First-principles data

With evGW0, we obtain for Ge3Si (P3m1) a computed VBM–CBM gap of 0.8 eV. With the study of a defect (r2SCAN, against HSE06's band edges, with one trapped carrier's self-interaction removed), we obtain for a Zn substitutional on Ga in hexagonal LiAgGa2O4 (#194) a mid-gap defect formation energy in the most favourable chemical-potential limit of 0.56 eV. Calculations on triclinic La11CuNb4O28 (#1) with DFT-r2SCAN yield a total magnetic moment per atom of 0.0 μB per atom. Calculations on tetragonal AlWO4 (#113) with r2SCAN+U yield a rigidity modulus of 145 GPa and a tensile modulus of 367 GPa. With the study of doping limits (r2SCAN, against HSE06's band edges), we obtain for tetragonal KMg4As3 (#123) a p-type pinning energy relative to the VBM of 0.23 eV and an upper limit of the Fermi level under n-type doping, measured down from the CBM of -0.43 eV. With DFT-r2SCAN, we obtain for tetragonal TiV2W4Hg (#129) a rigidity modulus of 67 GPa and a tensile modulus of 179 GPa. Calculations on NaTlCu12Al16Th2O48 (Cmmm) with DFT-r2SCAN yield a computed VBM–CBM gap of 1.3 eV. With r2SCAN+rVV10, we obtain for a neutral Se vacancy in monoclinic ordered YMg0.5Cd1.5AsSe2 (#8) (Se-rich) a formation energy E_f of 2.9 eV.